optB86b-vdW predicts that a chlorine-for-nitrogen substitution (site 2 of 2) in Hf₂TiN₃ (C2/m) (site fraction 1/15) has a density of states within about 0.4 eV of the Fermi level of 0.403 states/eV per atom.
DFT-PBE predicts that a neutral Mo vacancy in MoSiC2 (P63mc) (32-atom cell) has a density of states within about 0.4 eV of the Fermi level of 0.411 states/eV per atom.